Calculated properties

The metal atom (of those within 4 Å) whose 1s level changes most at interstitial H (charge +1) in a-Ga2O3 was studied in r2SCAN ΔSCF (remark: not checked against measurements; a learned potential made the glass; without the cell's charged background, about 0.2 eV higher per unit of positive charge; some sites include a lasting rearrangement of the glass), where its Ga 2p XPS binding-energy shift from the element's average in the defect-free film (mean over 31 Ga-occupied sites) equals 0.27 eV, its minimum Ga 2p core-level shift (CLS) across 31 Ga sites, referenced to the mean Ga binding energy in the defect-free film equals -0.46 eV, its XPS binding-energy shift of Ga 2p from the gallium average in the defect-free film (highest value among 31 sites where the probed atom is Ga) equals 0.78 eV, its Ga 2p XPS binding-energy shift from the element's average in the defect-free film (mean over the 14 sites 4-fold coordinated by O) equals 0.40 eV, its Ga 2p XPS binding-energy shift from the element's average in the defect-free film (mean over the 14 sites 5-fold coordinated by O) equals 0.22 eV and its Ga 2p XPS binding-energy shift from the element's average in the defect-free film (mean over the 3 sites 6-fold coordinated by O) equals -0.11 eV.